Formula; System; Functional; Remark; Result
amorphous indium-zinc oxide (1:5 In:Zn); "O atom (neighbours Zn at 2.04 Å (which has 5 O), Zn at 2.05 Å (4 O), In at 2.22 Å (6 O), In at 2.31 Å (5 O), In at 2.61 Å (6 O); H at 2.25 Å; 2.25 Å from the defect) at interstitial H (charge 0; as H on metal; nearest metals Zn at 1.7 Å, Zn at 2.2 Å, Zn at 2.6 Å, In at 2.6 Å and Zn at 2.6 Å)"; LAK on r²SCAN geometries; "a learned potential made the glass; this form is never the stable one in HSE06"; "site-projected s spin magnetisation (PAW sphere) 0.004 electrons; on-site p spin magnetisation within the PAW radius 0.084 electrons"
amorphous InGaZnO4 generated with a cooling rate of 3 K/ps; "O atom (neighbours Ga at 1.85 Å (which has 3 O), Ga at 1.90 Å (5 O), Zn at 1.98 Å (5 O); 3.13 Å from the defect) at an O vacancy (charge +1; the missing O was bonded to 1 In, 1 Ga and 2 Zn; nearest metals Ga at 1.8 Å, Zn at 2.1 Å, Zn at 2.5 Å, In at 2.6 Å and Ga at 3.5 Å)"; LAK on r²SCAN geometries; "a learned potential made the glass; it may ionize in a larger cell; this form is never the stable one in HSE06"; "site-projected s spin magnetisation (PAW sphere) 0.006 electrons; on-site p spin magnetisation within the PAW radius 0.052 electrons"
amorphous phase of In-Ga-Zn-O with 1:3:2 cation stoichiometry; "Zn atom (neighbours O at 1.90, 1.94, 2.02 and 2.15 Å; nearest metal Zn at 2.78 Å; 1.58 Å from the defect) at an O vacancy (charge +1; the missing O was bonded to 2 Ga and 2 Zn; nearest metals Zn at 1.6 Å, Ga at 1.8 Å, Ga at 2.3 Å, Zn at 2.4 Å and Ga at 3.4 Å)"; LAK on r²SCAN geometries; "a learned potential made the glass; this form is never the stable one in HSE06"; "site-projected s spin magnetisation (PAW sphere) 0.010 electrons; on-site p spin magnetisation within the PAW radius 0.016 electrons; d contribution to the atomic spin moment inside the PAW sphere 0.015 electrons"
amorphous phase of In-Ga-Zn-O with 2:1:1 cation stoichiometry; "In atom (neighbours O at 2.13, 2.16, 2.17, 2.17 and 2.26 Å; nearest metal Zn at 2.91 Å; 2.03 Å from the defect) at an O vacancy (charge +1; the missing O was bonded to 1 In and 2 Ga; nearest metals Ga at 1.8 Å, In at 2.0 Å, Ga at 2.2 Å, Zn at 3.4 Å and In at 3.6 Å)"; DFT-r2SCAN; "a learned potential made the glass; this form is never the stable one in HSE06"; "site-projected s spin magnetisation (PAW sphere) 0.026 electrons; on-site p spin magnetisation within the PAW radius 0.026 electrons; d contribution to the atomic spin moment inside the PAW sphere 0.011 electrons"